Computed values

At the LAK on r2SCAN geometries level, F-43m 3C-SiC with Sb impurities filling 3.7% of the C sites (N_Sb = 1.8×10²¹ cm⁻³) (periodic dopants in charge state q = 0, undoped lattice parameters from r2SCAN, w/o SOC) (remark: not checked against measurements; the valence band edge is ill-defined) shows a calculated average in-gap impurity band energy relative to the VBM of 0.42 eV, a calculated energy of the in-gap impurity band bottom with respect to the valence band edge of 0.02 eV, a calculated energy above the VBM of the top of the impurity band in the bandgap of 0.78 eV, an electron filling of the in-gap dopant band of 100 %, an in-gap IB weight on Sb of 33 % and a percentage of the dopant-induced band in the gap residing on the atoms next to antimony of 14 %. According to DFT-HSE06, a peroxide defect formed by hole self-trapping (charge state +2) in amorphous In-Ga-Zn-O (In:Ga:Zn = 1:3:6) (on atoms within a few Å of an O site at the top of the valence band, originally bonded to Ga at 1.87 Å, Zn at 1.94 Å, Zn at 1.95 Å, Zn at 2.24 Å, Fermi level at the conduction band minimum, against the perfect film) (remark: a learned potential made the glass; not checked against measurements, and a related check on crystals missed; one site in one model) has a defect formation energy, q = +2 of 3.77 eV. At the r2SCAN+rVV10 level, one He atom in hydrogenated amorphous silicon carbon nitride (SiCN:H) with 21 at.% H (model composition Si46N32C26H28) (at the bottleneck of one simulation cell, in a ring of 10 Si, 6 C and 4 N atoms, centered 1.73 Å from the nearest atom of the unperturbed glass, shortest contact He–H 1.93 Å) (remark: the glass is a bond-switching model) shows a length of the activated jump of 4.9 Å, a maximum net displacement of a glass atom in the jump over the barrier of 0.0 Å, an energy barrier for that single jump from its higher-energy side at coarser settings of 0.20 eV and a single-jump E_a from the more stable side (coarser settings) of 0.21 eV. According to PBE0-D3(BJ), the gas-phase reaction Mo(OMe)6 → MoH(OMe)5 + HCHO (remark: not checked against measurements) has a Δ‡H at 298 K (one step) of 206.1 kJ/mol and a ΔS^‡ for one step at 298 K, 1 bar of -7 J/(mol K). At the PBEsol + Boltzmann transport with a constant mean free path level, LaRu3B2 (P6/mmm) (r2SCAN lattice parameters and atomic positions) (remark: not checked against measurements) shows a [ρ(B) − ρ(0)]/ρ(0) (orbital, B ⊥ J, mean of three axes, Bλ = 100 T nm) of 1.7 %, a [ρ(B) − ρ(0)]/ρ(0) (orbital, B ⊥ J, mean of three axes, Bλ = 1000 T nm) of 40 %, an orbital Δρ/ρ (B ∥ I, three-axis average, Bℓ = 100 T nm) of 0.68 % and an orbital Δρ/ρ (B ∥ I, three-axis average, Bℓ = 1000 T nm) of 12 %. According to B2GP-PLYP-D3(BJ)//ωB97X-D3(BJ), gas-phase negative ion formation via e⁻ + CH3CHF2 → CH3CF2⁻ + H (parent molecule: 1,1-difluoroethane) (remark: not checked against measurements) has a thermodynamic energy threshold E_thr at 0 K of 3.57 eV. According to dielectric-dependent range-separated hybrid r2SCAN, interstitial manganese within the layer of free-standing single-layer 2H-WS2 (remark: a charge is only barely stable) has a ground-state charge for electron chemical potential at midgap of 1 e, an upper end of the range of stable charges of 1 e and a q_min (stable charge states) of -2 e. At the detailed balance with unit sticking on rev-vdW-DF2 level, I_ad on Cu(111) (remark: this method missed its lab check on binding energies) shows a log10 of the thermal desorption rate constant k_des in s⁻¹ at 200 °C of -16.1, a log10 of the thermal desorption rate constant k_des in s⁻¹ at 300 °C of -10.8 and a log10 of the thermal desorption rate constant k_des in s⁻¹ at 400 °C of -7.2. At the RPBE//r2SCAN+rVV10 level, the reaction OH(surface) + HF(g) → F(surface) + H2O(g) on hydroxylated monoclinic ZrO2 (-111) slab, 4.5 bridging OH per nm², 3.0 OH per nm² replaced by F (1.33 nm² supercell) (remark: not checked against measurements) shows a ΔE_r averaged over coverage from 0 to this value of -0.58 eV and a mean energy of reaction for raising the coverage from 1.5 per nm² to this value of -0.55 eV. At the DD-PBE0 level, oxygen vacancy in 2:1:1 amorphous In-Ga-Zn oxide (In:Ga:Zn cation ratio) (remark: a learned potential made the glass; may be too deep; leaves out levels buried in the valence band; some of its traps are shallow in r2SCAN, and may ionise in a larger cell) shows a std. dev. over sites of the occupied defect KS level, charge 0 of 0.37 eV. At the ωB97M-V//ωB97X-D3(BJ) level, gaseous Hf(NEtMe)3⁺ (rearranged, cation of: tris(ethylmethylamido)hafnium) shows a spin multiplicity of the lowest electronic state of 1. According to scalar-relativistic Hartree-Fock, the aluminum–barium neutral-atom pair in isolation (energies in the center-of-mass system, collision at zero impact parameter, lowest state found) (remark: not checked against measurements) has an internuclear separation at closest approach for E = 1000 eV of 0.556 Å and an internuclear separation at closest approach for E = 3000 eV of 0.372 Å. According to DFT-r2SCAN, an In atom (with a share of the trapped electrons; neighbours O at 2.07, 2.18 and 2.22 Å; nearest metal In at 2.84 Å; 1.69 Å from the defect) at an O vacancy (charge 0; the missing O was bonded to 4 In; nearest metals In at 1.7 Å, In at 1.8 Å, In at 2.5 Å, Zn at 2.9 Å and In at 2.9 Å) in non-crystalline In-Zn oxide of metal composition In:Zn = 1:2 (remark: a learned potential made the glass; includes a lasting rearrangement of the glass) has a defect-induced increase in the s-electron population of the atom's sphere of 0.14. At the transition-state theory on optB88-vdW//r2SCAN+rVV10 level, the reaction [C4H11O3P]* + Ru(tmm)(CO)3 → [C4H11O3P]Ru(tmm)(CO)2* + CO (Ru(tmm)(CO)3 = tricarbonyl(trimethylenemethane)ruthenium) at a full inhibitor layer of butylphosphonic acid (bound by BuPO3H2 → PC4H10O3* + ½ H2; 5.7 per nm²), less one molecule per cell, on clean (0001) surface of ruthenium (1.57 nm² supercell, gas pressure 10 Pa) (remark: not checked against measurements; from a constrained structure, not a true saddle; the reference layer relaxed to a lower form; with estimated vibrations) shows a log10 of the first-order rate constant for reaction of the adsorbed species, in s⁻¹, at 250 °C of -25.7. According to r2SCAN + a wind-force scattering model, the hop of a host Si atom into an adjacent Si vacancy in moly disilicide (I4/mmm) (2.58 Å hop along (0, 0, 0.33) in fractional coordinates) (remark: this method missed its lab check; the scattering model may not suit this case; may be far off, as the crystal has few carriers; its sign is often wrong in transition metals) has a K (= Z*_w·ρ, j ∥ jump direction, negative along the electron flow) of 27 uOhm cm. According to DFT-r2SCAN, an O atom (bonded to 1 In and 3 Zn; 3.32 Å from the defect) at interstitial H (charge -1; as H on metal; nearest metals Zn at 1.8 Å, In at 1.9 Å, In at 2.8 Å, Ga at 2.8 Å and In at 3.1 Å) in reduced-density amorphous InGaZnO4 (ρ = 5.24 g cm⁻³) (remark: such values missed their lab check; a learned potential made the glass; usually not the lowest form at this charge) has a ¹⁷O NMR quadrupolar coupling parameter C_Q of 2.64 MHz and a quadrupole asymmetry parameter η of 0.48. At the TASK on r2SCAN+rVV10 geometries level, the Al/o-HfO2/Al stack in short circuit ((001)-oriented Pca2_1 film, (111)-oriented metal) (8 cation layers thick, fcc Al strained to match the film, abrupt interfaces, single domain, polarization referenced to cubic fluorite) (remark: the same calculation in r2SCAN+rVV10 missed its lab check; the electrode is strained by up to 7.3%; includes any change in the interface's bonding) shows a ferroelectric modulation of the electron barrier height (polarisation away from minus towards the electrode) of -0.13 eV. At the DFT-r2SCAN level, sodium at the yttrium position (NaY) in yttrium aluminum garnet (Y3Al5O12) shows a Bader charge of the Na atom in charge state -2 of 0.88 e. At the ωB97X-D3(BJ) level, gaseous Mo(C4H6)(CO)2⁻ (doublet, anion of: (butadiene)dicarbonylmolybdenum) shows a shortest central atom–ligand distance d(Mo–C) of 1.891 Å, a longest centre–ligand distance r_max(Mo–C) of 2.283 Å, a C–Mo–C interatomic angle of 87 deg, a smallest C-Mo-C4H6 angle of 107 degrees and a largest C-Mo-C4H6 angle of 146 degrees. At the LAK on r2SCAN geometries level, an In atom (bonded to 5 O; 3.92 Å from the defect) at interstitial H (charge -1; as H on metal; nearest metals Zn at 1.6 Å, Zn at 1.8 Å, In at 2.6 Å, In at 2.8 Å and Zn at 3.2 Å) in non-crystalline In-Zn oxide of metal composition In:Zn = 1:1 (remark: such values missed their lab check, which had only other elements; a learned potential made the glass; usually not the lowest form at this charge; includes a lasting rearrangement of the glass) shows a ¹¹⁵In C_Q of -218 MHz. According to r2SCAN on HSE06 geometries, the nitrogen-hydrogen pair (N_O–H_i) in α-aluminum(III) oxide (charge -1, spin 1/2, about C1 symmetry, nucleus: H with 2 Al at 1.93 to 1.96 Å and 6 O at 2.02 to 2.04 Å, part of the defect and with the most spin) (remark: this charge is never the stable one) has a ¹H isotropic hyperfine coupling constant of 1444 MHz, an electron–nuclear dipolar coupling A_dip of ¹H (A∥ = A_iso + 2A_dip) of 8.43 MHz and a ∫(ρ↑ − ρ↓) dV over the atom's Voronoi cell of 0.656 electrons. According to ωB97M-V/SMD//B3LYP-D4, the aqueous oxidation of the Si-Si bond of Si(OH)-Si at a corner of a ten-atom cage cut from silicon and capped with H, as on a (111) face (a cluster model of silicon) by HO2⁻ (3 further explicit waters, etchant at 1 mol/L, multistep oxidation) (remark: this method missed its lab check; the change with temperature is unreliable) has a free energy of activation ΔG_act (80 °C, max. rise from reactants or any prior minimum) of 37.2 kJ/mol and a per-bond log10 TST rate (rate in s⁻¹) for 1 M etchant at T = 80 °C of 7.4. According to PBE0-D3(BJ)//ωB97X-D3(BJ), the gas-phase ion-pair formation e⁻ + MoMeCl4 → MoMeCl3⁺ + Cl⁻ + e⁻ (remark: not checked against measurements) has a thermodynamic energy threshold E_thr at 0 K of 7.00 eV. According to HSE06 on r2SCAN+rVV10 geometries, barium-doped HfO2 in the polar Pca2_1 phase, Ba on 3.12% of cation sites with compensating V_O on 1.56% of O sites ((001) thin film, in-plane biaxial strain +1%, one Hf31BaO63 quasirandom supercell, homogeneous ferroelectric switching with the path passing through the tetragonal polymorph) (remark: not checked against measurements; the tetragonal structure is no minimum here, so the path may pass by others) has a ferroelectric switching barrier of 70.0 meV per formula unit.